Simulation summary

## In2O3 (Ia-3) with F on 1.04% of the O sites (4.8×10²⁰ cm⁻³), periodic array of neutral dopants, at the undoped r2SCAN lattice, site symmetry 1
r²SCAN results
remark: not checked against measurements
average bond length around F: 2.325 Å
shortest F nearest-neighbor distance: 2.224 Å
length of the longest bond between fluorine and its nearest neighbours: 2.428 Å
displacement Δr of F relative to the host lattice site: 0.11 Å
mean undoped-host bond length at the substitution site: 2.188 Å